Simulation summary

compound & space group & case & functional & remark & result \\
\hline
Hf0.5Zr0.5O2 with the tetragonal P42/nmc structure & - & in-plane cell vectors of the polar phase's (111) plane scaled by +1% biaxial strain, own orientation of lowest energy, one special quasi-random Hf16Zr16O64 cell & LDA & not checked against measurements & shortest axis of the pseudocubic unit cell 5.032 Å; intermediate edge length of the pseudocubic cell 5.034 Å; maximum pseudocubic lattice parameter 5.139 Å \\
the gas-phase reaction GaCl2(NMe2) → GaCl(NMe2) + Cl & - & - & a collision-limit estimate on CCSD(T)//PBE0-D3(BJ) & not checked against measurements & log₁₀ of the upper-bound high-pressure-limit rate coefficient in s⁻¹ at 200 °C -29.4; log₁₀ of the upper-bound high-pressure-limit rate coefficient in s⁻¹ at 300 °C -21.3; log₁₀ of the upper-bound high-pressure-limit rate coefficient in s⁻¹ at 400 °C -15.6 \\
a-InGaZnO4 at a low density of 5.53 g/cm³ & - & O atom (bonded to 2 In and 2 Zn at 1.99 to 2.16 Å), no defects, quench #4 & HSE06 on r2SCAN geometries & such values missed their lab check; a learned potential made the glass & ¹⁷O quadrupole coupling constant (C_Q) -1.95 MHz \\
HfCl4 & P2/c & - & rev-vdW-DF2 & has imaginary modes & maximum phonon frequency without non-analytical term correction (NAC) 381 1/cm; zero-point vibrational energy (ZPVE) 0.031 eV/atom; vibrational entropy S_vib(298 K), per mol f.u. 187.1 J/(mol K) \\